{"compound": "ceria (cerium(IV) oxide)", "system": "Ca_Ce", "method": "r2SCAN", "Bader charge of the Ca atom (defect charge +1) [e]": 1.59, "Bader charge of the Ca atom (defect charge -2) [e]": 1.60}